First-principles data

Within r²SCAN+rVV10, the etch step (*NH)2(*O)SiF + HF(g) + H2O(g) → (*NH)(*O)SiF2···*NH2 + H2O(g) (HF adding across the Si-N back bond, with H2O as the proton's relay; NH in place of two of the site's O neighbours) on α-cristobalite SiO2(101) with a single-silanol density of 4.9 × 10^14 cm⁻² (1.63 nm² cell) (remark: not checked against measurements; a better way to the gas may need less) is found to have a desorption energy of the product molecule of 0.60 eV.